First-principles data

| formula | system | method | remark | piezoelectric coupling coefficient k_t^2 [%] |
|---|---|---|---|---|
| wurtzite AlN with Zn on 8.33% of the cation sites and Hf on 8.33% of the cation sites | (0001) film at +3% biaxial strain, one quasi-random Al40Zn4Hf4N48 cell | r²SCAN+rVV10 | this method missed its lab check | 19.6 |
| wurtzite GaN with substitutional Mg on 12.5% of cations, charge-compensated by N vacancies on 4.17% of the N sublattice | zero stress, one Ga42Mg6N46 special quasirandom structure (SQS) | LDA | not checked against measurements; the gap is narrow, which makes responses unsure | 3.2 |
| wurtzite Al0.67Sc0.33N containing 8.33 at.% indium relative to total cations | zero stress, one Al28Sc16In4N48 special quasirandom structure (SQS) | PBEsol | the same calculation in r2SCAN+rVV10 missed its lab check | 20.3 |
| wurtzite Al0.75Sc0.25N with substitutional Si (4.17% of cations) and substitutional C (4.17% of anions) | zero stress, one Al34Sc12Si2C2N46 special quasirandom structure (SQS) | r²SCAN+rVV10 | this method missed its lab check | 17.8 |